monoclinic GeTaO4 (Cc, No. 9) by r²SCAN -> crystallographic density D_x 7.50 g cm⁻³, energy relative to competing phases 53 meV per atom, E_coh 6.30 eV/atom
cubic Zr4CN3 (Pm-3m, No. 221) by r²SCAN -> crystallographic density D_x 7.07 g cm⁻³, E_coh 7.33 eV/atom, DOS at E_F 0.292 per eV per atom
cubic TaGa2Ge2 (tantalum gallium germanide) (Pn-3m, No. 224) by r²SCAN -> crystallographic density D_x 7.44 g cm⁻³, energy relative to competing phases 149 meV per atom, E_coh 4.29 eV/atom, DOS at E_F 0.46 per eV per atom
triclinic BaRb2Te2O8 (P-1, No. 2) by r²SCAN -> crystallographic density D_x 4.58 g cm⁻³, E_coh 4.03 eV/atom
orthorhombic Ti3B (titanium boride) (Pnma, No. 62) by r²SCAN -> crystallographic density D_x 4.56 g cm⁻³, energy relative to competing phases 23 meV per atom, E_coh 5.48 eV/atom, DOS at E_F 0.55 per eV per atom
VWSn2 (C2/m) by r²SCAN -> crystallographic density D_x 9.34 g cm⁻³, energy relative to competing phases 57 meV per atom, E_coh 4.81 eV/atom, DOS at E_F 0.32 per eV per atom
Rh3RuO8 (Immm) by r²SCAN -> crystallographic density D_x 7.17 g cm⁻³, energy relative to competing phases 0 meV per atom, E_coh 4.81 eV/atom, DOS at E_F 0.32 per eV per atom
tetragonal Ti2ZrFe2Ra3Ge2N6 (P4/nmm, No. 129) by r²SCAN -> crystallographic density D_x 7.46 g cm⁻³, energy relative to competing phases 68 meV per atom, E_coh 5.10 eV/atom, DOS at E_F 0.20 per eV per atom